Simulation summary

PoSe3 in P-3m1, no. 164 / optB86b-vdW (remark: with spin-orbit coupling) / energy above competing phases: 78 meV/atom
IrSn in P-62m, no. 189 / DFT (r2SCAN) / energy above competing phases: 16 meV/atom
CdGe6Te7 in R3m, no. 160 / r2SCAN+rVV10 (remark: with spin-orbit coupling) / energy above competing phases: 51 meV/atom
O6PbTaTlZr in Aem2, no. 39 / hybrid DFT (HSE06) / energy above competing phases: 45 meV/atom
Bi2FeInO6 in R3, no. 146 / r2SCAN+U (remark: with spin-orbit coupling) / energy above competing phases: 44 meV/atom
Bi2Cs2O12V2W in C2/c, no. 15 / DFT (r2SCAN) (remark: with spin-orbit coupling) / energy above competing phases: 31 meV/atom
La2Mg2Y in R-3m, no. 166 / DFT (r2SCAN) / energy above competing phases: 24 meV/atom / states at Fermi level: 0.89 per eV per atom
ReMnB2 in Pmc21 / DFT (r2SCAN) (remark: with spin-orbit coupling) / energy above competing phases: 44 meV/atom
Ag2BePt2 in P63/mmc, no. 194 / DFT (r2SCAN) / energy above competing phases: 45 meV/atom
Au4O5W in I4, no. 79 / r2SCAN+U (remark: with spin-orbit coupling) / energy above competing phases: 151 meV/atom
BaGa2Ge15In6Sr3 in R3, no. 146 / DFT (r2SCAN) / energy above competing phases: 41 meV/atom
CsCuAl2Te4 in Ama2 / r2SCAN+rVV10 / energy above competing phases: 18 meV/atom
BRh2 in P63/mmc, no. 194 / DFT (r2SCAN) / energy above competing phases: 66 meV/atom / states at Fermi level: 0.78 per eV per atom
KNaLi2Mg2Si2S8 in Pca21 / r2SCAN+rVV10 / energy above competing phases: 24 meV/atom
As4LiMgY3 in R3m, no. 160 / r2SCAN+rVV10 / energy above competing phases: 28 meV/atom
Cr7Rb6Te10 in Amm2, no. 38 / DFT (r2SCAN) (remark: with spin-orbit coupling) / energy above competing phases: 41 meV/atom
LiZr3Co3SnBi2 in P3m1 / r2SCAN+rVV10 / energy above competing phases: 37 meV/atom
ordered Hf0.5Zr0.5N in R-3m, no. 166 / DFT (r2SCAN) (remark: with spin-orbit coupling) / energy above competing phases: 51 meV/atom
O6SiTiV in P42nm, no. 102 / r2SCAN+U / energy above competing phases: 77 meV/atom
CdF5Lu in P21/c, no. 14 / PBE0 / energy above competing phases: 13 meV/atom
Ir8NbSb8Sc4V3 in P-4, no. 81 / DFT (r2SCAN) / energy above competing phases: 6 meV/atom
Al14H6MgN2O30 in P-1, no. 2 / r2SCAN+rVV10 / energy above competing phases: 36 meV/atom
Al6Ca6Ga6Hf6La6O48SbSc in P1, no. 1 / DFT (r2SCAN) / energy above competing phases: 16 meV/atom
ordered Hf1.5Ti0.5Ni in Fd-3m, no. 227 / DFT (r2SCAN) / energy above competing phases: 44 meV/atom / states at Fermi level: 0.80 per eV per atom
Al3Ir2 in Immm, no. 71 / DFT (r2SCAN) / energy above competing phases: 51 meV/atom / states at Fermi level: 0.23 per eV per atom
B4LiNO2Sc4 in P-3m1, no. 164 / DFT-PBEsol / energy above competing phases: 43 meV/atom / states at Fermi level: 0.15 per eV per atom
KLaPbSn2Te5 in R3m, no. 160 / HSE06+D3 / energy above competing phases: 27 meV/atom
ordered NaIn0.5Al0.5Sn2 in P21, no. 4 / r2SCAN+rVV10 / energy above competing phases: 4 meV/atom
O4PbSn in P21212, no. 18 / hybrid DFT (HSE06) (remark: with spin-orbit coupling) / energy above competing phases: 31 meV/atom
Al2AsBi3In2 in Cmm2, no. 35 / DFT (r2SCAN) (remark: with spin-orbit coupling) / energy above competing phases: 95 meV/atom
FeKO6Se2 in P-3m1, no. 164 / r2SCAN+U / energy above competing phases: 41 meV/atom
Ir2O6PtSr in Cmmm, no. 65 / DFT (r2SCAN) / energy above competing phases: 33 meV/atom / states at Fermi level: 0.53 per eV per atom